Relaxed structures from a DFT study of the aqueous equilibrium [Cu(H2O)6]²⁺ + C5H10NO2S⁻ ⇌ [Cu(C5H10NO2S)(H2O)3]⁺ + 3 H2O; ligand, in any protonation state: L-methioninate

They can include metastable forms and fragments. Learned potentials proposed many of the starting structures.

A dissolved species (5 C, 1 Cu, 14 H, 1 N, 4 O and 1 S atoms, charge +1, doublet), relaxed in B3LYP-D4 in a continuum of water:
26
pbc="F F F"
Cu 0.086 -0.263 1.494
N -0.406 -1.574 0.083
C 0.711 -1.59 -0.892
C 0.56 -0.487 -1.958
C 0.921 0.948 -1.569
S 0.006 1.724 -0.191
C -1.698 1.733 -0.805
C 2.024 -1.432 -0.111
O 1.924 -0.865 1.044
O 3.094 -1.798 -0.61
H -0.496 -2.49 0.534
H -1.302 -1.388 -0.377
H 0.729 -2.558 -1.412
H -0.468 -0.535 -2.35
H 1.219 -0.757 -2.798
H 0.798 1.6 -2.446
H 1.975 1.023 -1.26
H -2.308 2.206 -0.023
H -2.071 0.716 -0.987
H -1.759 2.328 -1.727
O -1.805 -0.134 2.287
O 0.78 0.674 3.144
H -2.525 -0.18 1.636
H -1.972 0.676 2.798
H 0.281 1.456 3.435
H 1.704 0.966 3.061

A dissolved species (5 C, 1 Cu, 16 H, 1 N, 5 O and 1 S atoms, charge +1, doublet), relaxed in B3LYP-D4 in a continuum of water:
29
pbc="F F F"
Cu 0.474 -0.961 -0.625
N 0.721 -0.188 1.192
C -0.601 -0.168 1.864
C -1.373 1.137 1.589
C -2.08 1.279 0.24
S -1.062 1.191 -1.271
C 0.022 2.632 -1.083
C -1.406 -1.391 1.395
O -1.06 -1.893 0.261
O -2.353 -1.803 2.078
H 1.157 0.737 1.199
H 1.36 -0.813 1.691
H -0.457 -0.247 2.951
H -0.684 1.98 1.757
H -2.153 1.222 2.363
H -2.832 0.487 0.102
H -2.62 2.238 0.216
H 0.648 2.672 -1.985
H 0.669 2.542 -0.2
H -0.579 3.55 -1.016
O 2.138 -0.078 -1.524
O 0.137 -1.952 -2.367
O 1.981 -2.794 -0.093
H 2.921 -0.644 -1.417
H 2.393 0.782 -1.151
H 0.349 -1.445 -3.168
H -0.783 -2.245 -2.477
H 2.802 -2.54 0.357
H 2.274 -3.286 -0.875

A dissolved species (5 C, 1 Cu, 18 H, 1 N, 6 O and 1 S atoms, charge +1, doublet), relaxed in B3LYP-D4 in a continuum of water:
32
pbc="F F F"
Cu -1.542 -0.847 -0.419
N 0.26 -0.497 -1.233
C 1.33 -1.168 -0.45
C 2.559 -0.289 -0.172
C 2.391 0.837 0.853
S 1.51 2.298 0.191
C 1.445 3.324 1.685
C 0.753 -1.796 0.832
O -0.523 -1.748 0.988
O 1.518 -2.342 1.638
H 0.275 -0.811 -2.206
H 0.379 0.518 -1.259
H 1.673 -2.025 -1.05
H 3.347 -0.955 0.206
H 2.931 0.109 -1.131
H 1.853 0.485 1.746
H 3.384 1.183 1.174
H 0.898 2.808 2.486
H 2.464 3.567 2.019
H 0.918 4.251 1.418
O -3.303 -1.32 0.511
O -2.628 0.142 -1.859
O -1.826 -2.836 -1.743
O -1.57 1.29 0.724
H -3.972 -0.619 0.452
H -1.396 -2.798 -2.612
H -2.382 -0.093 -2.77
H -0.669 1.655 0.579
H -3.194 -1.498 1.46
H -1.615 1.129 1.679
H -2.519 1.106 -1.8
H -2.749 -3.061 -1.938

A dissolved species (5 C, 1 Cu, 14 H, 1 N, 4 O and 1 S atoms, charge +1, doublet), relaxed in B3LYP-D4 in a continuum of water:
26
pbc="F F F"
Cu 0.728 0.034 1.306
N 0.241 1.555 0.125
C -1.225 1.482 -0.085
C -1.594 0.545 -1.25
C -1.544 -0.965 -1.003
S 0.052 -1.702 -0.504
C 1.111 -1.342 -1.929
C -1.87 1.014 1.229
O -1.1 0.349 2.024
O -3.064 1.24 1.452
H 0.486 2.419 0.619
H 0.746 1.576 -0.765
H -1.611 2.484 -0.324
H -2.63 0.779 -1.539
H -0.967 0.817 -2.114
H -1.872 -1.489 -1.912
H -2.234 -1.258 -0.198
H 1.227 -0.262 -2.088
H 2.093 -1.782 -1.705
H 0.695 -1.815 -2.829
O 1.154 -1.179 2.861
O 2.749 0.05 0.898
H 1.747 -1.925 2.665
H 3.016 0.605 0.147
H 0.366 -1.57 3.275
H 3.3 0.34 1.645

A dissolved species with 12 outer waters (5 C, 1 Cu, 40 H, 1 N, 17 O and 1 S atoms, charge +1, doublet), relaxed in B3LYP-D4 in a continuum of water:
65
pbc="F F F"
Cu 0.168 -0.562 -0.538
N 0.356 0.014 1.373
C -0.926 -0.237 2.068
C -1.853 0.995 2.07
C -2.642 1.293 0.793
S -1.692 1.551 -0.739
C -0.733 3.039 -0.36
C -1.613 -1.433 1.405
O -1.219 -1.755 0.238
O -2.548 -2.018 1.996
H 0.671 0.974 1.518
H 1.084 -0.582 1.772
H -0.727 -0.502 3.117
H -1.251 1.868 2.367
H -2.593 0.847 2.871
H -3.321 0.462 0.548
H -3.27 2.182 0.956
H -0.147 3.267 -1.261
H -0.046 2.876 0.479
H -1.405 3.881 -0.141
O 1.64 0.544 -1.367
O -0.306 -1.233 -2.395
O 1.841 -2.292 -0.029
H 1.342 0.988 -2.192
H 2.099 1.189 -0.774
H -0.131 -0.51 -3.05
H -1.283 -1.451 -2.444
H 2.689 -1.803 0.047
H 1.868 -2.782 -0.881
O 4.069 -0.704 0.548
H 4.985 -0.83 0.259
H 3.865 0.25 0.406
O 1.404 -3.427 -2.52
H 0.781 -2.675 -2.637
H 2.08 -3.305 -3.203
O 1.513 -2.992 2.665
H 1.467 -2.874 1.691
H 0.599 -3.158 2.986
O -0.956 5.194 -3.408
H -1.631 5.7 -2.929
H -0.201 5.165 -2.799
O -1.781 2.608 -3.905
H -2.289 2.335 -3.121
H -1.516 3.541 -3.716
O 0.397 1.007 -3.756
H 0.855 0.991 -4.609
H -0.375 1.625 -3.865
O 3.196 -0.864 3.2
H 3.617 -0.867 2.312
H 2.541 -1.6 3.148
O -0.993 -3.534 3.81
H -1.668 -3.079 3.264
H -1.207 -4.476 3.738
O 2.34 1.726 3.029
H 2.843 2.265 3.659
H 2.622 0.789 3.196
O -4.093 -2.842 -0.205
H -3.597 -2.611 0.615
H -4.998 -2.532 -0.049
O -2.923 -1.741 -2.462
H -3.216 -2.312 -3.188
H -3.326 -2.13 -1.646
O 3.093 1.899 0.424
H 3.624 2.688 0.239
H 2.827 1.953 1.38

A dissolved species with 12 outer waters (5 C, 1 Cu, 42 H, 1 N, 18 O and 1 S atoms, charge +1, doublet), relaxed in B3LYP-D4 in a continuum of water:
68
pbc="F F F"
Cu -1.428 -0.26 0.147
N 0.39 0.376 -0.437
C 1.416 -0.059 0.539
C 2.624 0.878 0.668
C 2.415 2.192 1.424
S 1.413 3.409 0.497
C 1.335 4.743 1.722
C 0.74 -0.412 1.867
O -0.518 -0.617 1.837
O 1.412 -0.531 2.914
H 0.652 0.052 -1.378
H 0.313 1.396 -0.468
H 1.794 -1.026 0.171
H 3.413 0.325 1.196
H 3.015 1.073 -0.344
H 1.931 2.017 2.396
H 3.394 2.657 1.614
H 0.866 4.389 2.651
H 2.346 5.123 1.931
H 0.725 5.547 1.288
O -3.179 -0.362 1.186
O -2.434 0.22 -1.507
O -1.294 -2.434 -0.679
O -1.741 2.938 1.347
H -3.92 0.156 0.76
H -1.497 -2.331 -1.629
H -2.005 -0.147 -2.322
H -0.782 2.876 1.16
H -3.007 0.087 2.055
H -1.937 2.28 2.053
H -2.586 1.192 -1.584
H -2.078 -2.861 -0.26
O 1.892 -1.438 -7.056
H 1.371 -0.66 -7.315
H 2.442 -1.631 -7.831
O 3.299 -1.064 -4.708
H 2.84 -1.151 -5.578
H 3.776 -0.221 -4.757
O -1.255 -1.303 -3.328
H -1.468 -1.418 -4.265
H -0.263 -1.23 -3.264
O 3.182 -3.662 0.87
H 2.99 -4.479 1.356
H 3.412 -2.999 1.569
O 1.351 -1.116 -2.773
H 2.07 -1.096 -3.449
H 1.491 -1.925 -2.222
O -3.448 -3.134 0.875
H -4.293 -3.354 0.453
H -3.511 -2.177 1.091
O -3.109 2.75 -0.958
H -3.159 3.614 -1.393
H -2.592 2.88 -0.116
O -0.371 0.321 4.891
H 0.288 -0.073 4.272
H -0.609 -0.399 5.495
O -2.492 1.123 3.344
H -3.159 1.49 3.944
H -1.748 0.812 3.922
O 1.326 -3.316 -1.15
H 0.436 -3.1 -0.801
H 1.931 -3.371 -0.374
O 3.837 -1.79 2.774
H 3.001 -1.274 2.872
H 3.978 -2.209 3.636
O -5.101 1.17 0.108
H -4.519 1.815 -0.359
H -5.605 0.73 -0.593
